Simulation summary

gaseous Ni(C2H4)(CO)2 (name: dicarbonyl(ethylene)nickel) was studied in binary-encounter-Bethe (BEB) theory on G0W0 levels//ωB97X-D3(BJ) (remark: not checked against measurements), where its electron-impact total ionization cross section (TICS) at 10 eV equals 0.432 Å², its electron-impact total ionization cross section (TICS) at 12 eV equals 1.04 Å², its electron-impact total ionization cross section (TICS) at 15 eV equals 2.08 Å², its electron-impact total ionization cross section (TICS) at 20 eV equals 4.78 Å², its electron-impact total ionization cross section (TICS) at 30 eV equals 9.43 Å² and its electron-impact total ionization cross section (TICS) at 50 eV equals 13.8 Å².

gaseous TiCl3(Me-amd) (name: trichloro(N,N'-dimethylacetamidinato)titanium) was studied in binary-encounter-Bethe (BEB) theory on G0W0 levels//ωB97X-D3(BJ) (remark: not checked against measurements), where its electron-impact total ionization cross section (TICS) at 10 eV equals 0.121 Å², its electron-impact total ionization cross section (TICS) at 12 eV equals 0.949 Å², its electron-impact total ionization cross section (TICS) at 15 eV equals 4.46 Å², its electron-impact total ionization cross section (TICS) at 20 eV equals 11.1 Å², its electron-impact total ionization cross section (TICS) at 30 eV equals 20.3 Å² and its electron-impact total ionization cross section (TICS) at 50 eV equals 27.7 Å².

Within binary-encounter-Bethe (BEB) theory on G0W0 levels//ωB97X-D3(BJ), gaseous ZnMePh (name: methyl(phenyl)zinc) (remark: not checked against measurements) is found to have an electron-impact total ionization cross section (TICS) at 10 eV of 0.421 Å², an electron-impact total ionization cross section (TICS) at 12 eV of 1.49 Å², an electron-impact total ionization cross section (TICS) at 15 eV of 3.81 Å², an electron-impact total ionization cross section (TICS) at 20 eV of 8.11 Å², an electron-impact total ionization cross section (TICS) at 30 eV of 14.3 Å² and an electron-impact total ionization cross section (TICS) at 50 eV of 19.3 Å².

gaseous MoCl2(NH2) (name: amidodichloromolybdenum) was studied in binary-encounter-Bethe (BEB) theory on G0W0 levels//ωB97X-D3(BJ) (remark: not checked against measurements), where its electron-impact total ionization cross section (TICS) at 10 eV equals 0.176 Å², its electron-impact total ionization cross section (TICS) at 12 eV equals 0.765 Å², its electron-impact total ionization cross section (TICS) at 15 eV equals 3.06 Å², its electron-impact total ionization cross section (TICS) at 20 eV equals 6.72 Å², its electron-impact total ionization cross section (TICS) at 30 eV equals 11.3 Å² and its electron-impact total ionization cross section (TICS) at 50 eV equals 14.8 Å².

Within binary-encounter-Bethe (BEB) theory on G0W0 levels//ωB97X-D3(BJ), gaseous Al(OMe)2 (name: dimethoxoaluminium) (remark: not checked against measurements) is found to have an electron-impact total ionization cross section (TICS) at 10 eV of 0.212 Å², an electron-impact total ionization cross section (TICS) at 12 eV of 0.752 Å², an electron-impact total ionization cross section (TICS) at 15 eV of 1.99 Å², an electron-impact total ionization cross section (TICS) at 20 eV of 4.68 Å², an electron-impact total ionization cross section (TICS) at 30 eV of 8.59 Å² and an electron-impact total ionization cross section (TICS) at 50 eV of 11.9 Å².

gaseous Sc(OH)(OEt)2 (name: diethoxo(hydroxo)scandium) was studied in binary-encounter-Bethe (BEB) theory on Hartree-Fock orbitals with an ωB97M-V threshold (remark: not checked against measurements), where its electron-impact total ionization cross section (TICS) at 10 eV equals 0.0400 Å², its electron-impact total ionization cross section (TICS) at 12 eV equals 0.379 Å², its electron-impact total ionization cross section (TICS) at 15 eV equals 1.82 Å², its electron-impact total ionization cross section (TICS) at 20 eV equals 5.64 Å², its electron-impact total ionization cross section (TICS) at 30 eV equals 11.6 Å² and its electron-impact total ionization cross section (TICS) at 50 eV equals 17.0 Å².

gaseous RuS3 (name: ruthenium trisulfide) was studied in binary-encounter-Bethe (BEB) theory on G0W0 levels//ωB97X-D3(BJ) (remark: not checked against measurements), where its electron-impact total ionization cross section (TICS) at 10 eV equals 0.162 Å², its electron-impact total ionization cross section (TICS) at 12 eV equals 1.47 Å², its electron-impact total ionization cross section (TICS) at 15 eV equals 4.28 Å², its electron-impact total ionization cross section (TICS) at 20 eV equals 8.30 Å², its electron-impact total ionization cross section (TICS) at 30 eV equals 13.3 Å² and its electron-impact total ionization cross section (TICS) at 50 eV equals 16.5 Å².

gaseous Si(O)Me (name: methyloxosilicon) was studied in binary-encounter-Bethe (BEB) theory on G0W0 levels//ωB97X-D3(BJ) (remark: not checked against measurements), where its electron-impact total ionization cross section (TICS) at 10 eV equals 0.0667 Å², its electron-impact total ionization cross section (TICS) at 12 eV equals 0.319 Å², its electron-impact total ionization cross section (TICS) at 15 eV equals 1.14 Å², its electron-impact total ionization cross section (TICS) at 20 eV equals 2.98 Å², its electron-impact total ionization cross section (TICS) at 30 eV equals 5.52 Å² and its electron-impact total ionization cross section (TICS) at 50 eV equals 7.59 Å².

Within binary-encounter-Bethe (BEB) theory on Hartree-Fock orbitals with an ωB97M-V threshold, gaseous Ni(CO)3(PF3) (name: tricarbonyl(trifluorophosphine)nickel) (remark: not checked against measurements; its ionization threshold is unsure) is found to have an electron-impact total ionization cross section (TICS) at 10 eV of 0.0828 Å², an electron-impact total ionization cross section (TICS) at 12 eV of 0.302 Å², an electron-impact total ionization cross section (TICS) at 15 eV of 0.759 Å² and an electron-impact total ionization cross section (TICS) at 20 eV of 2.08 Å².

Within binary-encounter-Bethe (BEB) theory on G0W0 levels//ωB97X-D3(BJ), gaseous TaO2 (name: tantalum dioxide) (remark: not checked against measurements) is found to have an electron-impact total ionization cross section (TICS) at 10 eV of 0.147 Å², an electron-impact total ionization cross section (TICS) at 12 eV of 0.487 Å², an electron-impact total ionization cross section (TICS) at 15 eV of 1.71 Å², an electron-impact total ionization cross section (TICS) at 20 eV of 3.61 Å², an electron-impact total ionization cross section (TICS) at 30 eV of 5.93 Å² and an electron-impact total ionization cross section (TICS) at 50 eV of 7.83 Å².

Within binary-encounter-Bethe (BEB) theory on G0W0 levels//ωB97X-D3(BJ), gaseous GaMe3(PH3) (name: trimethyl(phosphine)gallium) (remark: not checked against measurements) is found to have an electron-impact total ionization cross section (TICS) at 10 eV of 0.227 Å², an electron-impact total ionization cross section (TICS) at 12 eV of 1.02 Å², an electron-impact total ionization cross section (TICS) at 15 eV of 3.06 Å², an electron-impact total ionization cross section (TICS) at 20 eV of 7.55 Å², an electron-impact total ionization cross section (TICS) at 30 eV of 13.5 Å² and an electron-impact total ionization cross section (TICS) at 50 eV of 17.9 Å².

gaseous GeMe3(NHMe) (name: trimethyl(methylamino)germane) was studied in binary-encounter-Bethe (BEB) theory on G0W0 levels//ωB97X-D3(BJ) (remark: not checked against measurements), where its electron-impact total ionization cross section (TICS) at 10 eV equals 0.214 Å², its electron-impact total ionization cross section (TICS) at 12 eV equals 0.888 Å², its electron-impact total ionization cross section (TICS) at 15 eV equals 2.74 Å², its electron-impact total ionization cross section (TICS) at 20 eV equals 7.28 Å², its electron-impact total ionization cross section (TICS) at 30 eV equals 13.6 Å² and its electron-impact total ionization cross section (TICS) at 50 eV equals 18.4 Å².

Within binary-encounter-Bethe (BEB) theory on G0W0 levels//ωB97X-D3(BJ), gaseous TeOF (name: fluorooxotellurium) (remark: not checked against measurements) is found to have an electron-impact total ionization cross section (TICS) at 10 eV of 0.0470 Å², an electron-impact total ionization cross section (TICS) at 12 eV of 0.238 Å², an electron-impact total ionization cross section (TICS) at 15 eV of 0.916 Å², an electron-impact total ionization cross section (TICS) at 20 eV of 2.35 Å², an electron-impact total ionization cross section (TICS) at 30 eV of 4.51 Å² and an electron-impact total ionization cross section (TICS) at 50 eV of 6.45 Å².

gaseous VBr2 (name: vanadium dibromide) was studied in binary-encounter-Bethe (BEB) theory on G0W0 levels//ωB97X-D3(BJ) (remark: not checked against measurements), where its electron-impact total ionization cross section (TICS) at 10 eV equals 0.0102 Å², its electron-impact total ionization cross section (TICS) at 12 eV equals 0.695 Å², its electron-impact total ionization cross section (TICS) at 15 eV equals 2.95 Å², its electron-impact total ionization cross section (TICS) at 20 eV equals 5.97 Å², its electron-impact total ionization cross section (TICS) at 30 eV equals 9.51 Å² and its electron-impact total ionization cross section (TICS) at 50 eV equals 11.9 Å².

gaseous MnCl(CO)4 (name: tetracarbonylchloromanganese) was studied in binary-encounter-Bethe (BEB) theory on G0W0 levels//ωB97X-D3(BJ) (remark: not checked against measurements), where its electron-impact total ionization cross section (TICS) at 10 eV equals 0.188 Å², its electron-impact total ionization cross section (TICS) at 12 eV equals 0.827 Å², its electron-impact total ionization cross section (TICS) at 15 eV equals 2.18 Å², its electron-impact total ionization cross section (TICS) at 20 eV equals 5.28 Å², its electron-impact total ionization cross section (TICS) at 30 eV equals 11.1 Å² and its electron-impact total ionization cross section (TICS) at 50 eV equals 16.5 Å².

Within binary-encounter-Bethe (BEB) theory on G0W0 levels//ωB97X-D3(BJ), gaseous SnCl(NMe2) (name: chloro(dimethylamido)tin) (remark: not checked against measurements) is found to have an electron-impact total ionization cross section (TICS) at 10 eV of 0.295 Å², an electron-impact total ionization cross section (TICS) at 12 eV of 1.22 Å², an electron-impact total ionization cross section (TICS) at 15 eV of 3.35 Å², an electron-impact total ionization cross section (TICS) at 20 eV of 7.23 Å², an electron-impact total ionization cross section (TICS) at 30 eV of 12.4 Å² and an electron-impact total ionization cross section (TICS) at 50 eV of 16.0 Å².